Compound & Space group & Theory & Remark & Bulk over shear modulus & Longitudinal sound speed [km/s] & Transverse sound speed [km/s] & Mean sound speed [km/s] & Debye temperature [K] & Minimum lattice thermal conductivity [W/(m K)] \\
\hline
Ba$_{2}$O$_{11}$P$_{2}$TeZn$_{2}$ & P2$_{1}$/c & r²SCAN & - & 2.06 & 4.29 & 2.33 & 2.60 & 315 & 0.82 \\
strontium lanthanum nickel oxide Sr$_{3}$LaNi$_{2}$O$_{8}$ & Amm2 & r2SCAN+U & metallic, and in good metals electrons carry most of the heat & 1.72 & 6.31 & 3.61 & 4.01 & 510 & 1.4 \\
B$_{2}$CaO$_{6}$Y & R$\bar{3}$ & r²SCAN & metallic, and in good metals electrons carry most of the heat & 2.55 & 6.83 & 3.47 & 3.89 & 501 & 1.4 \\
Ca2Mn3O8 & C2/m & r2SCAN+U & - & 2.22 & 7.47 & 3.96 & 4.43 & 584 & 1.7 \\
AgNbSe2 & P63/mmc & r²SCAN & metallic, and in good metals electrons carry most of the heat & 3.05 & 4.10 & 1.96 & 2.20 & 235 & 0.57 \\
chromium orthovanadate (CrVO$_{4}$) & P2$_{1}$ & r2SCAN+U & - & 1.93 & 8.04 & 4.45 & 4.96 & 687 & 2.0 \\
calcium nitride Ca$_{8}$N$_{5}$ & F$\bar{4}$3m & r²SCAN & metallic, and in good metals electrons carry most of the heat & 2.24 & 6.12 & 3.24 & 3.62 & 394 & 0.94 \\
molybdenum manganese arsenide MoMnAs$_{2}$ & Pmn2$_{1}$ & r²SCAN & metallic, and in good metals electrons carry most of the heat & 1.46 & 5.42 & 3.24 & 3.59 & 423 & 1.0 \\
Bi$_{6}$O$_{16}$P$_{2}$V & C2 & r2SCAN+U & - & 1.60 & 3.79 & 2.22 & 2.46 & 307 & 0.80 \\
B$_{2}$NbO$_{6}$Sr & P$\bar{1}$ & r²SCAN & - & 2.76 & 6.31 & 3.12 & 3.50 & 455 & 1.3 \\
CuZn$_{3}$Al$_{12}$ intermetallic & P4/mmm & r²SCAN & metallic, and in good metals electrons carry most of the heat & 2.67 & 5.96 & 2.98 & 3.34 & 399 & 1.1 \\
AsHgP & P$\bar{1}$ & r2SCAN+rVV10 & metallic, and in good metals electrons carry most of the heat & 2.69 & 2.51 & 1.25 & 1.41 & 148 & 0.35 \\
MgGe(BO3)2 & R-3 & r²SCAN & - & 1.57 & 8.72 & 5.12 & 5.67 & 821 & 2.5 \\
LaYPt$_{4}$In$_{2}$ intermetallic & P$\bar{6}$m2 & r²SCAN & metallic, and in good metals electrons carry most of the heat & 3.04 & 3.77 & 1.80 & 2.02 & 218 & 0.54 \\
Ti$_{4}$Ru$_{3}$Pd intermetallic & Pmmm & r²SCAN & metallic, and in good metals electrons carry most of the heat & 2.73 & 6.07 & 3.01 & 3.38 & 410 & 1.1 \\
GaTi4S8 & F-43m & r²SCAN & - & 1.81 & 5.94 & 3.35 & 3.72 & 414 & 0.98 \\